DFT results

compound; space group; functional; remark; enthalpy of mixing ΔH_mix from the I4/mmm end members K₃InBr₄ and Cs₃InBr₄ [meV/atom]
cesium potassium indium bromide CsK₂InBr₄; I4/mmm; DFT (LDA); doubtful: it includes the strain energy of another functional's geometry; 20.46